First-principles data

| formula | symmetry | case | experimental value | functional | result |
|---|---|---|---|---|---|
| ordered Zr0.5Ti0.5N | R-3m | - | - | DFT (PBE) | cell volume per atom 10.9 Å³/atom |
| BaSb2 | P21/m | ε_biax = +3% in the (001) plane | - | SCAN | D(E) averaged from about 0.2 eV below to about 0.2 eV above E_F 0.150 states/eV per atom |
| WMoS4 | P-6m2 | - | - | DFT (PBE) | conduction-band effective mass 0.55 m_e |
| ordered Sn0.75Ge0.25Se | Pm | - | - | HSE06@PBE | computed energy gap 0.91 eV |
| FePt3Ni2 | P2/m | - | - | WC | magnetic moment 0.86 μB/atom |
| KLiSO | P3m1 | - | - | revPBE | m_h* (harmonic average over directions) 2.238 m_e |
| NbP | P63/mmc | - | - | PW91 | D(E) averaged from about 0.2 eV below to about 0.2 eV above E_F 0.669 states/eV per atom; mean Fermi velocity ⟨v_F⟩ 3.539 10⁵ m/s |
| MgZn2-type YRe2 | - | - | - | r2SCAN meta-GGA | cell volume per atom 18.5 Å³/atom |
| RhNi3CuAl5 | P4mm | - | - | DFT-LDA | D(E) averaged from about 0.2 eV below to about 0.2 eV above E_F 0.357 states/eV per atom |
| 4H-carbon | - | - | C (diamond, Fd-3m): shear modulus = 530.6 GPa (300 K), Young's modulus = 1200 GPa (298 K) | PET-OMat-S (machine-learned potential) | G_H 505.8 GPa; polycrystalline Young's modulus (Hill) 1086 GPa; C11 1132 GPa; C12 113.0 GPa; C13 28.24 GPa; C33 1216 GPa |
| Ca2SnGeF8 | P4mm | - | - | HSE06@PBE | computed smallest valence-to-conduction band gap at the same k-point 4.690 eV |
| WNbS4 | P-6m2 | - | - | DFT-LDA | cell volume per atom 17.7 Å³/atom |